formula & space group & case & functional & remark & result & experimental value \\
\hline
Ba2LaIn4B4N4 & P-6m2 & - & GGA-PBEsol & - & enthalpy of formation -0.90 eV per atom & - \\
Pd5 Tl3(110) & Pbcm & - & r2SCAN meta-GGA & - & E$_{vac}$ − E$_F$ 4.40 eV & - \\
Ga2 Ge1 N4 Zn1 & Pmn2$_1$ & - & HSE06 hybrid DFT & - & volume 11.4 A^3/atom & - \\
Fe2 O7 Si2 & C2/m & - & r2SCAN+U & - & net spin moment 0.00 μB/atom & - \\
K3Co5O10 & C2221 & - & r2SCAN+U+rVV10 & - & calculated direct band gap 1.59 eV & - \\
Ca2Sn3GeP4 & R-3m & - & Slack's formula on r2SCAN's elastic constants & - & lattice thermal conductivity estimated with the Slack equation at 300 K 5.4 W/m-K & - \\
Ba1 Hf1 O7 S1 Sn1 Sr3 & C2/m & - & r2SCAN meta-GGA & - & bulk elastic modulus 109 GPa & - \\
O8 Ta2 W1 & Cmm2 & - & r2SCAN meta-GGA & - & enthalpy of formation -2.81 eV per atom & - \\
As1 Mo7 O48 Si16 & P2 & - & r2SCAN+U & - & bulk elastic modulus 118 GPa & - \\
Be2 O4 Sn1 & R$\bar{3}$ & - & r2SCAN meta-GGA & - & volume 10.4 A^3/atom & - \\
Ge3 Si1 & I$\bar{4}$2d & - & HSE06 hybrid DFT & - & calculated E$_g$ 1.06 eV & - \\
O20 Si1 V7 & P$\bar{1}$ & - & r2SCAN+U & - & volume 13.8 A^3/atom & - \\
Y6Mg5Si4 & Immm & - & r2SCAN meta-GGA & - & volume 24.4 A^3/atom & - \\
C2 N1 Sm2 Ta1 & P$\bar{3}$m1 & - & r2SCAN meta-GGA & - & bulk elastic modulus 193 GPa & - \\
Mn40Fe15P & P1 & - & r2SCAN meta-GGA & - & crystallographic density D$_x$ 6.75 g/cm³; energy above the lowest-energy combination of other phases 100 meV atom⁻¹; E$_{coh}$ 3.55 eV per atom; total density of states (TDOS) at E$_F$ 0.67 per eV per atom & - \\
Ba10CuB5N12 & C2/m & neutral Ba vacancy, Ba-rich & r2SCAN+rVV10 & - & E$_{form}$ 1.78 eV & - \\
Cr2 O8 Zr1 & Pmn2$_1$ & - & r2SCAN meta-GGA & - & volume 17.3 A^3/atom & - \\
sodium bismuth disulfide & C2/m & - & r2SCAN+rVV10 & - & enthalpy of formation -0.89 eV per atom & - \\
Ru2ZrSn & Fm-3m & - & r2SCAN meta-GGA & - & crystallographic density D$_x$ 10.28 g/cm³; energy above the lowest-energy combination of other phases -194 meV atom⁻¹; E$_{coh}$ 6.04 eV per atom & - \\
As4 Cs1 Cu4 La1 & P4/mmm & - & r2SCAN meta-GGA & - & crystallographic density D$_x$ 6.45 g/cm³; energy above the lowest-energy combination of other phases 40 meV atom⁻¹; E$_{coh}$ 3.69 eV per atom; total density of states (TDOS) at E$_F$ 0.45 per eV per atom & - \\
Cu1 Ga2 Rh1 & Fm$\bar{3}$m & - & r2SCAN meta-GGA & - & volume 13.4 A^3/atom & - \\
Hg9Cd9Zn2Te4S16 & P2 & - & r2SCAN+rVV10 & - & enthalpy of formation -0.51 eV per atom & - \\
Ba1 Pd5 & Pnma & - & r2SCAN meta-GGA & - & crystallographic density D$_x$ 9.00 g/cm³; energy above the lowest-energy combination of other phases 82 meV atom⁻¹; E$_{coh}$ 4.04 eV per atom; total density of states (TDOS) at E$_F$ 0.86 per eV per atom & Ba1 Pd5 (CaCu5 type, P6/mmm): density 9.66 g/cm³ (X-ray density, X-ray powder diffraction) \\
Pb5Tc2O12 & C2/c & - & r2SCAN meta-GGA & - & bulk elastic modulus 10 GPa & - \\
divanadium pentoxide & C2/m & scheme: MBD-FI, parts: layers & HSE06+MBD-FI (on r2SCAN+D4's structures) & - & HSE06 exfoliation energy per unit area with many-body dispersion (MBD-FI) 14.1 meV/Å^2 & - \\
Al1 Cu1 Li1(01$\bar{1}$1) & P$\bar{3}$m1 & - & r2SCAN meta-GGA & - & E$_{vac}$ − E$_F$ 2.97 eV & - \\
Ba3 F48 P8 Pd1(102) & Amm2 & - & r2SCAN+rVV10 & may be polar & surface energy 0.24 J/m2 & - \\
As1 Pt1 Sc1(111) & F$\bar{4}$3m & - & r2SCAN meta-GGA & - & surface energy 1.58 J/m2 & - \\
Be3 N4 W1(110) & Pmn2$_1$ & - & r2SCAN meta-GGA & - & surface energy 1.07 J/m2 & - \\
MnP-type NiSi & Pnma & (001) surface, no spin & r2SCAN meta-GGA & - & E$_{vac}$ − E$_F$ 4.51 eV & NiSi (Pnma): work function 4.82 eV \\
N8 Sr2 Zr5(30$\bar{2}$) & Cm & - & r2SCAN meta-GGA & may be polar & surface energy 1.26 J/m2 & - \\
C4 N8 O12 Se1 Te1 Y12 & P2$_1$/m & - & r2SCAN meta-GGA & - & crystallographic density D$_x$ 4.72 g/cm³; energy above the lowest-energy combination of other phases 23 meV atom⁻¹; E$_{coh}$ 6.76 eV per atom & - \\